First-principles data

[HSE06] Pt3Sn4 (C2/m), (001) surface, slab thickness = 16.2 Å (remark: doubtful: it includes the strain energy of another functional's geometry): surface energy = 0.89 J/m²
[r2SCAN] PbMn2Cl6 (P-31m), (11-20) surface, 12.9 Å film: surface energy = 0.24 J/m²
[PBEsol] Au8InSn2 (C2/m), (001) surface, 12.9 Å film: surface energy = 0.60 J/m²
[SevenNet-0 (machine-learned potential)] CoCu3Al6 (P3m1), (11-20) surface, slab thickness = 6.1 Å: surface energy = 1.05 J/m²
[MS-B86bl] Pt2PdCu3 (P4/mmm), (110) surface, slab thickness = 7.7 Å (remark: doubtful: it includes the strain energy of another functional's geometry): surface energy = 1.82 J/m²
[GAM] AuAg5 (P-62m), (10-10) surface, slab thickness = 4.3 Å (remark: doubtful: it includes the strain energy of another functional's geometry): surface energy = 0.68 J/m²
[LDA] Rb2OsCl4Br2 (I4/mmm), (100) surface, slab thickness = 10.7 Å (remark: doubtful: it includes the strain energy of another functional's geometry): surface energy = 0.23 J/m²
[PET-OMat-S (machine-learned potential)] CoGe (Pnma), (001) surface, slab thickness = 12.1 Å: surface energy = 1.56 J/m²
[r2SCAN] Mg4In3Ga (P4/mmm), (110) surface, 11.3 Å film: surface energy = 0.69 J/m²
[MS1] HgZn2Te3 (I-4m2), (100) surface, slab thickness = 8.8 Å (remark: doubtful: it includes the strain energy of another functional's geometry): surface energy = 0.22 J/m²
[PBEsol] CsTlTe (P3m1), (11-20) surface, slab thickness = 7.5 Å: surface energy = 0.18 J/m²
[PET-OMat-S (machine-learned potential)] Ca2Pd2Au3 (C2/m), (110) surface, slab thickness = 12.0 Å: surface energy = 0.93 J/m²
[LDA] NaCuF3 (Pnma), (100) surface, slab thickness = 11.1 Å (remark: doubtful: it includes the strain energy of another functional's geometry): surface energy = 0.46 J/m²
[SevenNet-0 (machine-learned potential)] Mg3Y3PdCu2 (P-62m), (10-10) surface, slab thickness = 12.8 Å: surface energy = 0.86 J/m²
[HSE06] LaZn2In (Pmma), (001) surface, 23.0 Å film (remark: doubtful: it includes the strain energy of another functional's geometry): surface energy = 0.64 J/m²
[PET-OMat-S (machine-learned potential)] ZrTiSiGe (Pm), (010) surface, slab thickness = 5.5 Å: surface energy = 1.56 J/m²
[r2SCAN] ScPd4As2 (P42/mnm), (001) surface, 6.0 Å film: surface energy = 1.21 J/m²
[EAM (force field)] Co2NiCu2 (R-3m), (10-11) surface, 4.3 Å film: surface energy = 1.98 J/m²
[rSCAN] alpha-Ga2O3 (R-3c), (0001) surface, 9.0 Å film (remark: doubtful: it includes the strain energy of another functional's geometry): surface energy = 1.27 J/m²
[r2SCAN] LaPdAuIn (R3m), (11-20) surface, slab thickness = 9.4 Å: surface energy = 0.99 J/m²
[PBEsol] TiNb2 (I4/mmm), (101) surface, slab thickness = 12.4 Å: surface energy = 2.20 J/m²
[r2SCAN] Ti4Co (I4/m), (100) surface, slab thickness = 10.5 Å: surface energy = 2.19 J/m²
[OFR2] TiNb3 (Fm-3m), (110) surface, 18.4 Å film (remark: doubtful: it includes the strain energy of another functional's geometry): surface energy = 2.10 J/m²
[r²SCAN+D3(BJ)] Ag4CuIn (P4/mmm), (110) surface, slab thickness = 4.2 Å: surface energy = 1.24 J/m²
[BEEF-vdW] Cd3HgS2Te2 (P3m1), (11-20) surface, 4.4 Å film (remark: doubtful: it includes the strain energy of another functional's geometry): surface energy = 0.17 J/m²
[PET-OMAD-S (machine-learned potential)] Ta3Al2C (P4132), (001) surface, slab thickness = 8.8 Å: surface energy = 2.93 J/m²
[PBEsol] YC (C2/m), (010) surface, slab thickness = 7.0 Å: surface energy = 1.53 J/m²
[LDA] Ba2SrMg (P4mm), (110) surface, slab thickness = 12.0 Å (remark: doubtful: it includes the strain energy of another functional's geometry): surface energy = 0.58 J/m²
[HISS] Ag7Cu2 (P-3m1), (10-10) surface, slab thickness = 9.8 Å (remark: doubtful: it includes the strain energy of another functional's geometry): surface energy = 0.94 J/m²
[HISS] Co2Pt2Cu (Imm2), (110) surface, slab thickness = 8.5 Å (remark: doubtful: it includes the strain energy of another functional's geometry): surface energy = 1.38 J/m²
[r2SCAN] CeIr2Sn2 (P4/nmm), (100) surface, slab thickness = 4.4 Å (remark: doubtful: it includes the strain energy of another functional's geometry): surface energy = 0.91 J/m²
[BEEF-vdW] HfAuIn (P-6m2), (11-20) surface, slab thickness = 9.3 Å (remark: doubtful: it includes the strain energy of another functional's geometry): surface energy = 1.05 J/m²